{"formula": "tetragonal AgNaS", "sg": "P4/nmm, No. 129", "xc": "HSE06", "computed band gap [eV]": 1.27}